First-principles data

formula & space group & case & method & calculated band gap [eV] \\
\hline
Li4CuBr5 & #160 & +2% strain along the [11-20] axis, no transverse cell relaxation & DFT-HSE06 & 3.31 \\
ordered ZnS0.375Se0.5Te0.125 & #123 & - & DFT-HSE06 & 0.00 \\
W5VN6 & #156 & - & TASK & 0.00 \\
C8H14O4 & #1 & P = 0.5 GPa & HSE06+D3(BJ) & 6.77 \\